Computed values

According to LAK, Ta substituting for Ti in O₅Ti₄ (I4/m) (25% Ta) has a mean density of states in a window of roughly ±0.4 eV centred on EF of 0.393 states/eV per atom. At the GGA-PBEsol level, Si substituting for Sb in SbTi₃ (I4/mmm) (1 in 9) shows a mean density of states in a window of roughly ±0.4 eV centred on EF of 1.262 states/eV per atom and a maximum local spin moment of 0.000 μ_B. At the GGA-PBEsol level, Cd₃InIr₂Sr₄ (Cm) shows a mean density of states in a window of roughly ±0.4 eV centred on EF of 0.578 states/eV per atom and an enthalpy of mixing ΔH_mix from the C2/m end members Sr₂IrCd₂ and Sr₂IrIn₂ of -6.624 meV per atom. At the N12 level, Rh substituting for Ir in IrLaO₄ (P2₁/c) (1 in 4) shows a mean density of states in a window of roughly ±0.4 eV centred on EF of 0.753 states/eV per atom, a M_tot per cell of 0.014 μ_B and a maximum local spin moment of 0.021 μ_B. At the HSE level, a neutral Ni-on-Pt antisite (next to 4 Fe and 8 Pt) in Fe4Pt5Ni4 (P-1) (26-atom cell) shows a mean density of states in a window of roughly ±0.4 eV centred on EF of 0.260 states/eV per atom, a spin polarization P close to the Fermi level of -9.70 %, a M_tot per cell of 37.96 μ_B and a maximum local spin moment of 3.574 μ_B. At the r²SCAN+SOC level, Sc substituting for Cu in CuPt₇ (Fm3̄m) (1 in 4) (remark: doubtful) shows a mean density of states in a window of roughly ±0.4 eV centred on EF of 1.015 states/eV per atom. At the GGA-PBEsol level, Pb substituting for In in CeAg2In (Fm-3m) (1 in 8) shows a mean density of states in a window of roughly ±0.4 eV centred on EF of 2.298 states/eV per atom, a spin polarization P close to the Fermi level of 57.32 %, a M_tot per cell of 5.962 μ_B and a maximum local spin moment of 0.687 μ_B. At the SCAN level, Al₂NbNi (I4̄m2) shows a mean density of states in a window of roughly ±0.4 eV centred on EF of 0.788 states/eV per atom. At the r²SCAN+rVV10 level, Ir substituting for Pt (site 5 of 6) in Pd₄Pt₆Si₅ (C2) (1 in 12) shows a mean density of states in a window of roughly ±0.4 eV centred on EF of 0.358 states/eV per atom. According to HSE12s, Nb substituting for Zr in Rh₃Zn₂Zr (P3̄m1) (1 in 6) has a mean density of states in a window of roughly ±0.4 eV centred on EF of 0.275 states/eV per atom. According to HSE, neutral Cu on the Ti site in CuMoTi (P4/nmm) (24-atom cell) has a mean density of states in a window of roughly ±0.4 eV centred on EF of 0.459 states/eV per atom. At the vdW-DF3-opt1 level, Ti4Al7Ge (C2) (middle pair) shows a mean density of states in a window of roughly ±0.4 eV centred on EF of 0.502 states/eV per atom. At the GGA-PBEsol level, In substituting for Al (site 2 of 4) in Al₄Pt₂TiW (Pmm2) (1 in 16) shows a mean density of states in a window of roughly ±0.4 eV centred on EF of 0.562 states/eV per atom. At the GGA-PBEsol level, a neutral O vacancy defect (next to 1 Fe and 1 Ta) in Ba₂FeO₆Ta (P4/mmm) (30-atom cell) (remark: not the ground state) shows a mean density of states in a window of roughly ±0.4 eV centred on EF of 0.229 states/eV per atom, a spin polarization P close to the Fermi level of -61.62 %, a M_tot per cell of 10.81 μ_B and a maximum local spin moment of 3.375 μ_B. According to r²SCAN+SOC, Au₄In₅Sn₃ (I4̄2m) has a mean density of states in a window of roughly ±0.4 eV centred on EF of 0.311 states/eV per atom. At the HSE03 level, InTi₃ (Pm3̄n) shows a mean density of states in a window of roughly ±0.4 eV centred on EF of 1.110 states/eV per atom. At the GGA-PBEsol level, AgCu2Al4 (R-3m) shows a mean density of states in a window of roughly ±0.4 eV centred on EF of 0.292 states/eV per atom. According to rev-vdW-DF2, a neutral Mg vacancy defect in MgRh₂Si (Cmcm) (24-atom cell) has a mean density of states in a window of roughly ±0.4 eV centred on EF of 0.574 states/eV per atom. At the DFT-LDA level, Ni substituting for Zn in Al₇Zn₂ (P3̄1m) (1 in 6) (remark: doubtful) shows a mean density of states in a window of roughly ±0.4 eV centred on EF of 0.344 states/eV per atom. At the r²SCAN level, AgAu₆Sn₅ (Pm) shows a mean density of states in a window of roughly ±0.4 eV centred on EF of 0.346 states/eV per atom. At the r²SCAN+SOC level, InS₄Se₄Ta₄ (F4̄3m) shows a mean density of states in a window of roughly ±0.4 eV centred on EF of 0.471 states/eV per atom. According to r²SCAN+rVV10, Sn substituting for Co in PtCoO2 (R-3m) (1 in 7) has a mean density of states in a window of roughly ±0.4 eV centred on EF of 0.352 states/eV per atom. According to r²SCAN, Ni substituting for Co (site 1 of 3) in RuCo5Al6 (C2/m) (1 in 15) has a mean density of states in a window of roughly ±0.4 eV centred on EF of 0.298 states/eV per atom. According to AM05, neutral interstitial O in In₂NTi₆ (P3̄m1) (27-atom cell) has a mean density of states in a window of roughly ±0.4 eV centred on EF of 1.058 states/eV per atom. At the optB88-vdW level, neutral Mo on the Ta site in Mo₂Se₂TaTe₄ (P3m1) (36-atom cell) shows a mean density of states in a window of roughly ±0.4 eV centred on EF of 0.527 states/eV per atom. At the HSE level, O substituting for N in WN (Pm-3m) (1 in 12) shows a mean density of states in a window of roughly ±0.4 eV centred on EF of 0.208 states/eV per atom. At the MGGAC level, SbSiTe₂Y₄ (P2/m) shows a mean density of states in a window of roughly ±0.4 eV centred on EF of 0.274 states/eV per atom. According to GGA-PBEsol, neutral Si on the C site in CGeSi (P3̄m1) (24-atom cell) has a mean density of states in a window of roughly ±0.4 eV centred on EF of 0.139 states/eV per atom. At the r²SCAN+SOC level, Ta substituting for Nb (site 1 of 2) in N₄Nb₂WZr (P3m1) (1 in 8) shows a mean density of states in a window of roughly ±0.4 eV centred on EF of 0.299 states/eV per atom. At the AM05 level, AlAu₃Sr₂Zn₄ (P4̄m2) shows a mean density of states in a window of roughly ±0.4 eV centred on EF of 0.443 states/eV per atom. According to GGA-PBEsol, a neutral C vacancy in Zr2PbC (P63/mmc) (32-atom cell) has a mean density of states in a window of roughly ±0.4 eV centred on EF of 0.503 states/eV per atom. According to TM, neutral Cu on the Pd site in CuPd₂Ta (I4/mmm) (32-atom cell) has a mean density of states in a window of roughly ±0.4 eV centred on EF of 0.582 states/eV per atom.